* ordered LiBr0.75Cl0.25 [I-42m]: HSE06, on the structure from r2SCAN+rVV10 ε∞ (HSE06) 2.61
* HgAsO3 [R3]: r²SCAN D_calc 6.54 g/cm³, cohesive energy Ec 3.37 eV per atom
* Cu3N [Pm-3m]: AMSET in r2SCAN with spin-orbit coupling Seebeck coefficient calculated with AMSET at 300 K and an electron concentration of 10¹⁹ cm⁻³ -291 μV K⁻¹
* BeMnF4 [I-42m]: r2SCAN+U total magnetic moment per atom 0.0 μB/atom
* Zr3TeSe [I4mm]: r²SCAN total magnetic moment per atom 0.0 μB/atom
* BeGeN2 [Pna21]: r²SCAN D_calc 4.96 g/cm³, decomposition energy (negative if stable) -161 meV atom⁻¹, cohesive energy Ec 5.08 eV per atom
* BiSbTe [P4/nmm]: r2SCAN+rVV10 hyperbolic bandwidth 0.08 eV, chroma in the L*a*b* color space 2, L* value 87, a* (+ red, − green) -1, b* (yellowness/blueness) -2, minimum principal-axis plasma energy ħω_p,min 0.57 eV
* Hf2GeTe2 [R-3m]: r²SCAN ρ(300 K) 23 micro-ohm cm